Q: What does r2SCAN give for Bi2Te2O7 (C2/m) (remark: without LO-TO splitting)?
A: The highest-frequency Γ mode without LO–TO splitting is 713 cm⁻¹.